Computed values

Within ωB97M-V//ωB97X-D3(BJ), gaseous HfCl3(NHtBu) (name: (tert-butylamido)trichlorohafnium) is found to have a Hf 5d share of the extra electron's orbital in the relaxed anion of 59 %, a Hf 6s share of the extra electron's orbital in the relaxed anion of 22 %, a Cl 3p share of the extra electron's orbital in the relaxed anion of 8 %, a share of the extra electron's orbital in the relaxed anion that lies outside the free atoms' occupied shells of 9 % and a root-mean-square radius of the extra electron's orbital in the relaxed anion of 1.8 Å. Within ωB97M-V//ωB97X-D3(BJ), gaseous HfCl2(NMe2) (name: dichloro(dimethylamido)hafnium) is found to have a Hf 5d share of the extra electron's orbital in the relaxed anion of 49 %, a Hf 6s share of the extra electron's orbital in the relaxed anion of 43 %, a share of the extra electron's orbital in the relaxed anion that lies outside the free atoms' occupied shells of 6 % and a root-mean-square radius of the extra electron's orbital in the relaxed anion of 2.1 Å. Within ωB97M-V//ωB97X-D3(BJ), gaseous HfClBr3 (name: tribromochlorohafnium) is found to have a Hf 5d share of the extra electron's orbital in the relaxed anion of 62 %, a Hf 6s share of the extra electron's orbital in the relaxed anion of 16 %, a Br 4p share of the extra electron's orbital in the relaxed anion of 10 %, a share of the extra electron's orbital in the relaxed anion that lies outside the free atoms' occupied shells of 10 % and a root-mean-square radius of the extra electron's orbital in the relaxed anion of 1.8 Å. gaseous HfCl3(NC4H8) (name: trichloro(pyrrolidino)hafnium) was studied in ωB97M-V//ωB97X-D3(BJ), where its Hf 5d share of the extra electron's orbital in the relaxed anion equals 63 %, its Hf 6s share of the extra electron's orbital in the relaxed anion equals 18 %, its Cl 3p share of the extra electron's orbital in the relaxed anion equals 8 %, its share of the extra electron's orbital in the relaxed anion that lies outside the free atoms' occupied shells equals 9 % and its root-mean-square radius of the extra electron's orbital in the relaxed anion equals 1.8 Å. gaseous HfCp(OMe)2 (name: (cyclopentadienyl)dimethoxohafnium) was studied in ωB97M-V//ωB97X-D3(BJ) (remark: more diffuse functions might bind the anion more; the ion is at best metastable), where its Hf 5d share of the extra electron's orbital in the relaxed anion equals 50 %, its Hf 6s share of the extra electron's orbital in the relaxed anion equals 32 %, its C 2p share of the extra electron's orbital in the relaxed anion equals 9 %, its share of the extra electron's orbital in the relaxed anion that lies outside the free atoms' occupied shells equals 8 % and its root-mean-square radius of the extra electron's orbital in the relaxed anion equals 2.5 Å. Within ωB97M-V//ωB97X-D3(BJ), gaseous HfI4 (name: hafnium tetraiodide) is found to have a Hf 5d share of the extra electron's orbital in the relaxed anion of 64 %, a I 5p share of the extra electron's orbital in the relaxed anion of 18 %, a Hf 6s share of the extra electron's orbital in the relaxed anion of 5 %, a share of the extra electron's orbital in the relaxed anion that lies outside the free atoms' occupied shells of 12 % and a root-mean-square radius of the extra electron's orbital in the relaxed anion of 1.9 Å. gaseous HfCp2(OMe) (name: bis(cyclopentadienyl)(methoxo)hafnium) was studied in ωB97M-V//ωB97X-D3(BJ) (remark: more diffuse functions might bind the anion more; the ion is at best metastable), where its Hf 5d share of the extra electron's orbital in the relaxed anion equals 58 %, its C 2p share of the extra electron's orbital in the relaxed anion equals 22 %, its Hf 6s share of the extra electron's orbital in the relaxed anion equals 14 %, its share of the extra electron's orbital in the relaxed anion that lies outside the free atoms' occupied shells equals 4 % and its root-mean-square radius of the extra electron's orbital in the relaxed anion equals 2.2 Å.